Calculated properties

OH⁻-induced rupture of the Si–Si bond in the model SiGe cluster SiF₃-Si(SiH₃)₂GeH₃ in water, associative attack at 1 molar etchant, with 3 more water molecules included explicitly by ωB97M-V/SMD//B3LYP-D4 (remark: this method missed its lab check; no saddle was found, so a constrained structure stands in for it) -> electronic energy change from the isolated reactants to the first TS (silicon–oxygen bond formation and hydrogen transfer) -29.1 kJ/mol
P21/c monoclinic phase of ZrO₂ with Al dopants at 12.5% of cation sites and charge-neutralizing O vacancies at 3.12% of sites, coherent with the (111) plane of the polar phase at +2% biaxial strain, in its own most stable orientation, one SQS supercell (Zr₂₈Al₄O₆₂) by HSE06 on r²SCAN+rVV10 geometries (remark: not checked against measurements) -> theoretical energy band gap (counting any defect levels) 5.03 eV
gaseous Ta(NMe2)3, name: tris(dimethylamido)tantalum by binary-encounter-Bethe (BEB) theory on G0W0 levels//ωB97X-D3(BJ) (remark: not checked against measurements) -> peak electron-impact TICS 34.1 Å², electron energy at which the ionization cross section peaks 68 eV
SiMe3Cl adsorbed on zinc-blende ZnS(110), with one H2S for each top Zn, a third of them split into SH and H, coverage 0.82 per nm², intact by rev-vdW-DF2//r²SCAN+rVV10 (remark: not checked against measurements) -> Ead (negative values indicate attraction to the surface) -0.40 eV
tetragonal strontium titanate [I4/mcm, #140], cobalt incorporated on the titanium sublattice, total magnetic moment 3 μB for q = 0 and 4 μB for q = -1, metastable configuration at q = 0 by r2SCAN (remark: the spin is unsure; a lower electronic state was found; depends on the cell's size; the host itself traps this carrier about as well; may include a distortion of the host itself; this method missed its lab check) -> acceptor ionization energy (-/0) 0.71 eV, (-/0) thermodynamic transition level below the conduction band edge 1.59 eV
reaction Ti(cyclo[CCHCHCHCH])Cl3* → TiCl3* + cyclo[CCHCHCHCH]* on Si-terminated C49-TiSi2(021) (axes a < c < b) by harmonic transition-state theory on rev-vdW-DF2 (remark: this method missed its lab check on barriers; the surface itself rearranges; the saddle has no imaginary mode on a rigid slab; a much lower path may exist; DFT didn't follow the whole path) -> common logarithm of the rate constant of the back reaction in s⁻¹ per site, at 300 °C and unit coverages 3.4
gas-phase abstraction from SnCl₂ by CH₃ to form SnCl and CH₃Cl by CCSD(T)//ωB97X-D3(BJ) -> ΔHr(T = 298 K) 50.9 kJ/mol
rock salt AlN with Sb on 4.17% of the cation sites, stress-free, one quasi-random Al46Sb2N48 cell by LDA (remark: the same calculation in r2SCAN+rVV10 missed its lab check) -> total energy difference with respect to the wurtzite phase 285.4 meV per formula unit
amorphous indium gallium zinc oxide with an atomic ratio of In:Ga:Zn = 10:1:1, In atom (neighbours O at 1.98, 1.99, 2.08 and 2.10 Å; nearest metal In at 3.20 Å; 5.45 Å from the defect) at an O vacancy holding one H (charge 0; as H on metal; the missing O was bonded to 2 In and 1 Ga; nearest metals Ga at 2.1 Å, In at 2.4 Å, In at 2.8 Å, In at 3.2 Å and In at 3.5 Å) by LAK on r²SCAN geometries (remark: not checked against measurements; a learned potential made the glass; it may ionize in a larger cell; the isotropic part lacks core polarization; this form is never the stable one in HSE06) -> Fermi contact term for ¹¹⁵In 69.0 MHz, smallest-magnitude principal value of the ¹¹⁵In hyperfine tensor 66.0 MHz, principal ¹¹⁵In hyperfine coupling constant of intermediate magnitude 68.0 MHz, ¹¹⁵In A-tensor principal value (largest by absolute value) 74.0 MHz
supported Cu_5 cluster on bare m-WO₃(001), unreacted with the surface by rev-vdW-DF2 (remark: the same calculation in r2SCAN+rVV10 missed its lab check; the flat form isn't level) -> energy of the heaped or upright form relative to the flat-lying form -0.38 eV
gas-phase dissociative electron attachment e⁻ + SiCl3(iPr-amd) → SiCl3 + iPr-amd⁻, iPr-amd: N,N'-diisopropylacetamidinato by PBE0-D3(BJ)//ωB97X-D3(BJ) (remark: not checked against measurements) -> minimum energy thermochemically required for the reaction at 0 K 2.35 eV
elementary step OCCH₂CC(O)O* + * → CH₂CC(O)O* + CO* on Ir(100) by rev-vdW-DF2 -> length of the breaking C-C bond at the TS 2.06 angstrom, rigid-slab imaginary frequency at the first-order saddle point, given as a positive number 509 cm-1, q_Bader(ads) at the TS -0.83 e, ZPE correction to the forward barrier -0.08 eV
amorphous indium gallium zinc oxide with an atomic ratio of In:Ga:Zn = 1:3:6, Zn atom (bonded to 4 O; 3.22 Å from the defect) at interstitial H (charge +1; as a hydroxyl; nearest metals Zn at 2.4 Å, Zn at 2.4 Å, Zn at 2.5 Å, In at 2.8 Å and Ga at 2.8 Å) by LAK on r²SCAN geometries (remark: such values missed their lab check; a learned potential made the glass; includes a lasting rearrangement of the glass) -> zinc-67 quadrupolar coupling C_Q -22.5 MHz
SiOₓ glass (x = 1.5, simulated as Si₄₄O₆₆), reaction Si-Si + HCl → Si-Cl + H-Si of one molecule with one Si-Si bond, averaged over 3 representative bonds by r²SCAN on r²SCAN+rVV10 geometries (remark: barely checked against measurements; the glass is a bond-switching model; probably about 0.2 eV too low, to judge by coupled cluster on molecules; many such bonds gave no path) -> ΔE‡ (relative to the separated gas molecule and glass) 1.92 eV, barrier height from the molecule's lowest-energy configuration adjacent to the bond 1.55 eV
Si₂CN₄ (silicon carbodiimide nitride) [Aea2, #41], cadmium incorporated on the carbon sublattice by r²SCAN with HSE06 band edges -> ZPL energy for electron capture by the +2 charge state 4.18 eV, relaxation energy for electron capture in charge state +2 1.34 eV, average phonon energy ⟨ħω⟩ for electron trapping at a defect of charge +2 119 meV, classical electron capture barrier for charge state +2 1.50 eV, PL FWHM (300 K, electron capture, initial charge +2) 0.95 eV
the aqueous cleavage of the Si-C bond of Si(OSiH3)(OH)2-CH3 (a cluster model of a low-k organosilicate) by two HF, 3 further explicit waters, etchant at 1 mol/L, its parts already together, associative path by LC-ωPBE-D3(BJ)/SMD//B3LYP-D4 (remark: this method missed its lab check) -> G_rel of the reactant complex (RC) at 25 °C, with the infinitely separated reactants set to zero 23.5 kJ/mol, free energy of activation from the separated reactants to the first transition state at 25 °C (Si–F bond formation with 2 hydrogen transfers) 78.4 kJ/mol, Gibbs energy of the addition intermediate at 25 °C measured from the isolated reactants 58.0 kJ/mol, Gibbs free energy of TS2 (Si–C bond cleavage with 2 H transfers) relative to the separated reactants at 25 °C 172.9 kJ/mol, ΔGPC relative to isolated reactants (T = 25 °C) -78.6 kJ/mol
Si₀.₅Ge₀.₅(100) bearing OH at the Si end and H at the Ge end of each dimer, zigzagging along the dimer row, band of the O-H stretch of OH bonded to Si (3 modes per cell) at the reacting site before the step O-H* + MoO2Cl2 → O-MoO2Cl* + HCl, 1.2 nm² surface cell by rev-vdW-DF2 (remark: one random arrangement of the alloy) -> intensity-weighted centroid of the harmonic frequencies 3664 cm-1
near-interface N_O in an a-Al₂O₃/a-In₃GaZn₂O₈ stack, z = 0.1 Å into a-In₃GaZn₂O₈ (z = 0 at interface 1), bonding neighbors: 1 Al, 1 Ga, 1 In by HSE06 (remark: one site in one model; its depth differs with its charge; this method missed its lab check) -> Fermi-contact term A_iso for N-14, atom of highest spin density, q = +4 15.2 MHz
one P atom on free-standing monolayer 1H-WS2 with one S vacancy in the upper face by transition-state theory on RPBE-D3(0) on r²SCAN+rVV10 geometries (remark: not checked against measurements; bonds of the sheet break open; new bonds form within the sheet; a lower path may be missing; the atom probably desorbs more easily than it passes; rough, by a factor of ten or more; no tunnelling) -> log10 of the escape rate through the sheet in s⁻¹ from where it lands coming from above, T = 25 °C -98.8, log10 of the escape rate through the sheet in s⁻¹ from where it lands coming from above, T = 400 °C -36.7
bixbyite indium oxide, aluminum–nitrogen defect pair (Al_{In}–N_{O}), charge +2, spin 1/2, on the In site with 6 O at a mean 2.19 Å, about C1 symmetry, nucleus: Al with 4 O at 1.85 to 1.96 Å and 1 N at 1.91 Å, part of the defect, 1.91 Å from the atom with the most spin by PBEsol on HSE06 geometries -> aluminum-27 nuclear quadrupole coupling eQV_zz/h -5.11 MHz, Voronoi atomic spin population ρ 0.003 electrons
C-substituted InAlP₂ (P-4m2, 12.5% of the In sublattice, dopant concentration 1.4×10²¹ cm⁻³), long-range-ordered alloy, q = 0 dopant with periodic images, r2SCAN lattice of the undoped host, site point group m, no SOC by HSE06 on r²SCAN geometries (remark: not checked against measurements; another form is close in energy, and other methods may prefer it) -> theoretical band centre of the majority-spin C p impurity band in the band gap above the VBM 0.31 eV, theoretical lowest energy of the majority-spin C p-like state in the forbidden gap, measured from the valence-band maximum 0.24 eV, theoretical upper edge of the majority-spin carbon p level in the band gap above the valence-band maximum 0.34 eV, electron filling of the majority-spin carbon p level in the bandgap 100 %, C site projection of the spin-majority C p-derived gap state 28 %
reaction of [Cu(H₂O)₆]²⁺ with C₅HF₆O₂⁻ in water to give [Cu(C₅HF₆O₂)(H₂O)₄]⁺ and 2 H₂O, ligand, in any protonation state: hexafluoroacetylacetonate by LC-ωPBE-D3(BJ)/SMD//B3LYP-D4 with no outer waters (remark: the same calculation in ωB97M-V/SMD missed its lab check; the method's mean absolute error on like measurements is 10.4 log units) -> common logarithm of the equilibrium binding constant at 25 °C 9.7
W(110)/amorphous Al₂O₃/W(110) with an excess of 6.2 O atoms nm⁻², Al atom (bonded to 4 O at 1.83 to 1.92 Å and 1 W at 3.22 Å; 2.0 Å from the defect's centre; 2.8 Å into the amorphous Al2O3 from the electrode's outer plane) at an O vacancy (1.4 Å outside the electrode's outer plane) in a stack by PBEsol ΔSCF on r²SCAN geometries (remark: atoms' shifts narrowly missed their lab check; one small model of the interface; the stack has a lower, rebuilt form; the oxide's binding energies are probably too high) -> Al 2p CEBE (zero at EF, scale calibrated to one measured line) 74.61 eV
fluorinated α-Al₂O₃ (0001) surface with an F coverage of 10.2 nm⁻², reaction Al(N2H4)* + 3 F* → Al vacancy + AlF3(N2H4)(g) at a top Al atom (originally bonded to 3 F and 3 O), with surface reconstruction, 1.37 nm² surface cell by ωB97M-V//r²SCAN+rVV10 (remark: not checked against measurements; the surface has many rebuilt forms, and lower ones may exist) -> desorption energy of the etching product 5.49 eV